According to LDA on r2SCAN+rVV10 geometries, an unsupported (100) thin film of β-phase (C2/m) Ga$_{2}$O$_{3}$ with a thickness of 6 cation layers (indices based on a 12.2 × 3.0 × 5.8 Å unit cell, 2×1 supercell, coverage of 4 H$_{2}$O per 35 Å² on each side) (remark: not checked against measurements) has an energy relative to the bulk β (C2/m) phase and free H2O at 0 K of -211.9 meV per cation.